Simulation summary

According to HSE, the C–vacancy pair (C_Ge–V_Ge) in germanium (Ge) (at the measured lattice, charge -2, spin 1, about Cs symmetry, nucleus: Ge with 4 Ge at 2.44 to 2.48 Å, 3.55 Å from the atom with the most spin) (remark: the isotropic part lacks core polarization) has a principal ⁷³Ge hyperfine value (smallest in size) of -5.12 MHz, a principal ⁷³Ge hyperfine value (middle in size) of -5.24 MHz and a principal ⁷³Ge hyperfine value (largest in size) of -9.11 MHz.

At the HSE06 on r2SCAN geometries level, an O atom (bonded to 3 In at 2.05 to 2.14 Å) in amorphous In2O3 (defect-free, quenched sample 6) (remark: such values missed their lab check; a learned potential made the glass) shows a quadrupole coupling C_Q of ¹⁷O of 4.42 MHz.

At the rev-vdW-DF2 level, BH3* → BH2* + H*, Rh(111), 2.5 Me-amd nm⁻² precoverage (1.57 nm² cell, Me-amd: N,N'-dimethylacetamidinate) (remark: this method missed its lab check on clean surfaces' barriers; any barrier to entering the layer is left out) shows an energy of the transition state relative to the gas-phase reactant of -2.56 eV.

At the r2SCAN+rVV10 level, the removal of one surface atom as AgO(g) on Ag(100) slab, initially bare, with O surface coverage of 3.0 atoms per square nanometre (lateral cell area of 1.33 nm²) (remark: not checked against measurements; an upper bound) shows a removal energy (at the easiest site found, with any ligands taken from the surface) of 5.27 eV.

At the transition-state theory on r2SCAN+rVV10 level, the reaction B-N-H* + AlMe3 → B-N-AlMe2* + CH4 (next cycle's ligand exchange; following N-H* + BCl3 → N-BCl2* + HCl and then N-BCl2* + NH3 → N-BCl(NH2)* + HCl and then N-BCl(NH2)* + NH3 → N-B(NH2)2* + HCl; the grafted B is bonded to one NH of the surface) on β-Si3N4(0001) with 6.0 NH2 and 6.0 NH per nm² (1.50 nm² cell) (remark: this method missed its lab check on barriers) shows a log10 of the rate of crossing the barrier in s⁻¹ (from the gas at 1 Torr, per free site, 300 °C) of 1.8, a log10 of the rate of crossing the barrier in s⁻¹ (from the gas at 1 Torr, per free site, 400 °C) of 1.4, a log10 of the rate constant of crossing the barrier in s⁻¹ (from the adsorbed state, 100 °C) of -1.5, a log10 of the rate constant of crossing the barrier in s⁻¹ (from the adsorbed state, 200 °C) of 1.6, a log10 of the rate constant of crossing the barrier in s⁻¹ (from the adsorbed state, 300 °C) of 3.6 and a log10 of the rate constant of crossing the barrier in s⁻¹ (from the adsorbed state, 400 °C) of 5.0.

At the transition-state theory on RPBE level, an isolated Co adatom on Al(111) with 25% Ru in the top layer (remark: not checked against measurements; the adatom is metastable, as it's lower once it enters or rearranges the surface; functionals disagree on its spin; the added element's arrangement is assumed; the prefactor is assumed, and may be tenfold off; only a scale, as the barrier is under 3 kT) shows a rate per path of exchange with a surface atom (400 °C) of 1.3e+12 s⁻¹.

According to RPBE, grain boundary diffusion of Ru along the Σ5 (210)[001] symmetric tilt grain boundary in fcc Ir (remark: the same calculation in r2SCAN missed its lab check; not relaxed in its magnetic state) has an activation energy in the easiest direction minus the bulk's of -1.62 eV and an activation energy in the easiest direction minus the bulk's, plus the segregation energy of -1.64 eV.

At the ωB97M-V//ωB97X-D3(BJ) level, the gas-phase abstraction SiH2I2 + CF3 → SiHI2 + CHF3 shows a reaction enthalpy at 298 K of -78.4 kJ/mol, a Gibbs energy of reaction at 100 °C and 1 bar of -79.9 kJ/mol, a Gibbs energy of reaction at 200 °C and 1 bar of -80.2 kJ/mol, a Gibbs energy of reaction at 300 °C and 1 bar of -80.3 kJ/mol and a Gibbs energy of reaction at 400 °C and 1 bar of -80.4 kJ/mol.

According to PBEsol (partly with r2SCAN force constants) + T-matrix, a Zr substitutional on Si (Zr_Si) in 3C-silicon carbide in F-43m (zero net charge) (remark: not checked against measurements; from a small supercell, whose images affect the defect strongly) has a lowest resonant phonon-scattering frequency (sharp or broad, from the scattering phase shifts) of 4.5 THz.

At the HSE level, nitrogen substituting for oxygen in amorphous gallium zinc oxide with Ga:Zn = 1:1 (average of 3 sites where the defect anion has 1 Ga and 3 Zn neighbors, Fermi level at the CBM, relative to ½N2 and ½O2) (remark: a learned potential made the glass; not checked against measurements, and a related check on crystals missed; a single hole may be bound too weakly) shows a formation energy (charge 0) of 4.80 eV.

According to r2SCAN+rVV10, a freestanding (201)-oriented antipolar Pbca Hf0.5Zr0.5O2 thin film with a thickness of 8 cation layers (indexed using lattice parameters 10.0, 5.2 and 5.1 Å, alternating planes of hafnium and zirconium, uptake of 3 H2O per 75 Å² cell on each face) (remark: not checked against measurements; sensitive to the arrangement of H) has a magnitude of the difference between its faces' vacuum levels of 0.36 eV and a change in ionisation energy from the bare film (from the bulk band edge, mean of both faces) of 0.63 eV.

At the DD-PBE0 on HSE06 geometries level, the S-S pair (S_N–S_N) in aluminum nitride (AlN) (charge -1, spin 1/2, about Cs symmetry, nucleus: Al with 4 N at 1.88 to 1.91 Å, 3.27 Å from the atom with the most spin) shows a quadrupole coupling eQVzz/h of ²⁷Al of -2.78 MHz and a net spin on the atom (in its Voronoi cell) of 0.010 electrons.

At the DD-PBE0 on HSE06 geometries level, the F-Ti pair (F_O–Ti_Hf) in polar orthorhombic hafnium oxide in Pca2_1 (charge -1, spin 1, on the O site with 3 Hf at a mean 2.10 Å, about C1 symmetry, nucleus: F with 1 Ti at 2.20 Å, 2 Hf at 2.20 to 2.23 Å and 1 O at 2.45 Å, part of the defect, 2.2 Å from the atom with the most spin) (remark: the electron may be partly the host's own) shows an isotropic ¹⁹F hyperfine coupling a of -3.26 MHz, an axial ¹⁹F hyperfine coupling b (A∥ = a + 2b) of -3.24 MHz and a net spin on the atom (in its Voronoi cell) of 0.035 electrons.

According to HSE, an added N atom (bonded to 2 O at 1.33 to 1.34 Å and 1 Zn at 2.00 Å; 1.7 Å into the amorphous InGaZn4O7 from the interface) at an O vacancy with added N (charge +4; spin moment 1 μB; 1.7 Å into the amorphous InGaZn4O7 from the interface) in a stack of a-Al2O3/a-InGaZn4O7 stack (remark: one small model of the interface; includes a wider rearrangement of the stack; atoms move off their sites) has an intrinsic-atomic-orbital (IAO) charge of N (ground state) of -0.03 e.

At the PBEsol ΔSCF on r2SCAN+rVV10 geometries level, a surface W atom (bonded to 2 O and 10 W, and to C of the adsorbate; 1.2 Å below the adsorbate-free surface's top heavy atom) beside reacted Mo(CO)6 (split into C5MoO5 (on O) and CO (on W)) on W(110) slab with a p(2×1) array of O adatoms in threefold-coordinated hollows (½ monolayer) (at a coverage of 0.88/nm²) (remark: its lab check passed, but had no case like this; other products may be lower) shows a core-level W 4f7/2 binding energy (from the Fermi level, calibrated to one measured line) of 31.67 eV and a core-level W 4f7/2 binding-energy shift (relative to the substrate's own line) of 0.28 eV.

According to r²SCAN, substitutional Y on an Hf site near the amorphous HfO2/amorphous InGaZn4O7 interface (0.7 Å inside a-HfO2 from interface #1, 5 oxygen neighbours, Fermi level at the amorphous InGaZn4O7 VBM, relative to bulk hcp Y and hcp Hf) (remark: one site in one model; not checked against measurements) has a formation energy (charge +1) of 1.30 eV, a formation energy (charge 0) of 1.91 eV and a formation energy (charge -1) of 2.70 eV.

According to r2SCAN+rVV10, Ca/Si co-substituted wurtzite AlN with cation-site fractions of 16.7% Ca and 16.7% Si ((0001) film, +2% biaxial strain, Al32Ca8Si8N48 SQS cell, homogeneous polarization switching via the h-BN-like structure) has a mean travel of the anions relative to the cations of 1.105 Å and an effective charge of an anion over its travel of -3.06 e.

At the HSE06 on r2SCAN geometries level, a Zn atom (bonded to 4 O; 2.50 Å from the defect) at interstitial H (charge +1; as a hydroxyl; nearest metals In at 2.5 Å, Zn at 2.5 Å, Zn at 2.6 Å, Zn at 2.8 Å and Zn at 2.8 Å) in amorphous oxide of In and Zn in the atomic ratio 1:5 (remark: such values missed their lab check; a learned potential made the glass; includes a lasting rearrangement of the glass; the sign means little, as η is near 1) shows a quadrupole coupling C_Q of ⁶⁷Zn of -25.8 MHz.

At the r²SCAN level, an O atom (bonded to 2 Ga and 2 Zn; 2.79 Å from the defect) at an O vacancy holding one H (charge -1; as H on metal; the missing O was bonded to 2 Ga and 1 Zn; nearest metals Zn at 1.8 Å, Ga at 1.9 Å, Ga at 2.1 Å, Zn at 2.7 Å and Ga at 3.4 Å) in amorphous oxide of Ga and Zn in the atomic ratio 1:2 (remark: not checked against measurements; a learned potential made the glass; metals trap two of the electrons, and in HSE06 such forms are almost never as stable as charge +1; without the cell's charged background, about 0.2 eV higher per unit of positive charge; with the core hole its sign may differ) shows an initial-state O 1s binding-energy shift (relative to its element's mean in the defect-free film) of -0.18 eV and an initial-state O 1s binding-energy shift (relative to the same atom without the defect) of -0.02 eV.

At the HSE level, a Bi substitutional on Si (Bi_Si) in disilicon dinitride oxide (Si2N2O) in Cmc2_1 (charge -2, spin 1/2, about C1 symmetry, nucleus: N with 2 Si at 1.64 Å, 2.65 Å from the atom with the most spin) (remark: this charge is never the stable one; the sign means little, as η is near 1) shows a quadrupole coupling eQVzz/h of ¹⁴N of -1.10 MHz and a field-gradient asymmetry η of 0.94.

According to r²SCAN, an In atom (with a share of the trapped electrons; neighbours O at 2.10, 2.10, 2.21, 2.32 and 2.33 Å; nearest metal In at 2.89 Å; 2.29 Å from the defect) at an O vacancy (charge 0; the missing O was bonded to 3 In and 1 Zn; nearest metals In at 1.8 Å, Zn at 2.1 Å, In at 2.3 Å, In at 2.3 Å and Ga at 3.3 Å) in amorphous mixed oxide of indium, gallium and zinc in the atomic proportions 2:1:1 (remark: not checked against measurements; a learned potential made the glass; with the core hole its sign may differ) has an initial-state In 1s binding-energy shift (relative to its element's mean in the defect-free film) of 0.20 eV and an initial-state In 1s binding-energy shift (relative to the same atom without the defect) of 0.57 eV.

At the HSE06 on r2SCAN+rVV10 geometries level, Li-doped zincblende Zn0.67Mg0.33O (4.17% cation substitution) with charge-compensating vacancies on 2.08% of the O sites (zero pressure, one Zn30Mg16Li2O47 SQS) (remark: not checked against measurements) shows an energy relative to the wurtzite phase of 38.8 meV per formula unit.

According to r2SCAN with half a core hole, an O atom (neighbours Ga at 1.89 Å (which has 4 O), Zn at 2.02 Å (4 O), Zn at 2.04 Å (4 O), In at 2.13 Å (5 O); 2.64 Å from the defect) at an O vacancy (charge +2; the missing O was bonded to 2 In and 2 Ga; nearest metals Ga at 2.2 Å, In at 2.4 Å, In at 2.5 Å, Ga at 3.0 Å and Ga at 3.3 Å) in amorphous In-Ga-Zn oxide (In:Ga:Zn = 2:3:1) (1 eV broadening, energy scale calibrated to ZnO's measured peak) (remark: not checked against measurements; a learned potential made the glass) has a peak cross-section of the O K-edge absorption (1st of 2 peaks) of 1.44 Mb and a peak cross-section of the O K-edge absorption (2nd of 2 peaks) of 0.46 Mb.

According to DD-RSH-CAM, Cd on Si's site in Si2CN4 in Aea2 has a distance from the Cd atom to its nearest neighbour, N (charge +4) of 2.08 Å, a displacement of the Cd atom from the lattice site (charge +4) of 3.38 Å, a distance from the Cd atom to its nearest neighbour, N (charge +3) of 2.13 Å, a displacement of the Cd atom from the lattice site (charge +3) of 1.31 Å, a distance from the Cd atom to its nearest neighbour, N (charge +2) of 2.12 Å and a displacement of the Cd atom from the lattice site (charge +2) of 1.16 Å.

According to HSE, a K interstitial (K_i) in quartz (silica) in P3_221 (charge 0, spin 1/2, about C1 symmetry, nucleus: O with 2 Si at 1.60 to 1.62 Å, 3.32 Å from the atom with the most spin) (remark: this charge is never the stable one) has a net p spin on the atom (in its PAW sphere) of 0.002 electrons.

At the HSE level, substitutional In on an Al site near the amorphous Al2O3/amorphous InGaZnO4 interface (1.4 Å into the amorphous Al2O3 from interface 2, at a site bonded to 4 O, Fermi level at the VBM of amorphous InGaZnO4, against tetragonal In and fcc Al) (remark: one site in one model; a hybrid's energy for a metal is a doubtful reference; not checked against measurements) shows a formation energy (charge 0) of 4.46 eV.

According to r2SCAN+rVV10, Pd_4/Si(100)-p(2×2), clean, asymmetric dimers (lowest-energy flat-lying configuration) (remark: the flat form isn't level) has a shortest Pd-Pd distance within the cluster of 2.63 Å, a shortest distance to a surface Si atom of 2.35 Å, a net Bader charge on the cluster of -1.65 e, a net Hirshfeld spin moment on the cluster of 0.0 μB and an adhesion energy against the free cluster frozen in this shape (positive if bound) of 13.20 eV.

At the ωB97M-V/SMD//B3LYP-D4 level, OH⁻ attack on Si(OH)3-F in water leading to Si–F cleavage (4 additional explicit H₂O, etchant at 1 mol L⁻¹, associative reaction path) (remark: this method missed its lab check) shows a Gibbs energy of the reactant complex relative to the separated reactants (25 °C) of -23.5 kJ/mol, a Gibbs energy of the first transition state relative to the separated reactants (Si-O forms and 2 H transfers, 25 °C) of 22.4 kJ/mol, a Gibbs energy of the intermediate relative to the separated reactants (adduct, 25 °C) of -22.9 kJ/mol, a Gibbs energy of the second transition state relative to the separated reactants (Si-F breaks, 25 °C) of -9.3 kJ/mol and a Gibbs energy of the product complex relative to the separated reactants (25 °C) of -38.7 kJ/mol.

At the r²SCAN level, Au migration by the interstitial mechanism in ZrSiO4 in I41/amd (path: the lowest for long-range travel along one line, charge -1) (remark: a rival form or path lies close; not checked against measurements) shows a lowest principal value of the saddle's elastic dipole less the ground state's orientation average (positive if it expands the crystal) of -2.7 eV, a middle principal value of the saddle's elastic dipole less the ground state's orientation average (positive if it expands the crystal) of -0.7 eV and a highest principal value of the saddle's elastic dipole less the ground state's orientation average (positive if it expands the crystal) of 8.8 eV.

At the r2SCAN on HSE06 geometries level, the Zr-H pair (Zr_Y–H_i) in cubic yttrium oxide in Ia-3 (charge -1, spin 1/2, on the Y site with 6 O at a mean 2.28 Å, about C1 symmetry, nucleus: Y with 6 O at 2.25 to 2.36 Å, 3.78 Å from the atom with the most spin) shows a net spin on the atom (in its Voronoi cell) of 0.064 electrons.

At the r2SCAN+rVV10 level, a polar Pca2_1 Hf0.5Zr0.5O2(001) slab between the (110) faces of two tungsten electrodes shorted together (thickness 8 cation layers, ordered alloy, in-plane biaxial strain -2%, bcc-W strained to the film's lattice, single domain, abrupt interfaces, cubic fluorite as the polarization reference) (remark: not checked against measurements) shows an out-of-plane electric field in the film (negative if it opposes the polarization) of 2.2 MV/cm.

According to r2SCAN+rVV10 on rev-vdW-DF2 geometries, an ordered monolayer of the sulfonic acid C10H5F17O3S (R-SO3H → RSO3* + H*, R = 1H,1H,2H,2H-perfluorodecyl, H* on a surface anion) on clean hexagonal La2O3(0001) (3.74 molecules per square nanometre, with 2 in the computational cell) (remark: this kind of calculation missed its lab check; such changes were mostly too negative; includes a rearrangement of the surface) has a change in work function on coating (the step in the vacuum level, with no band bending) of 1.22 eV.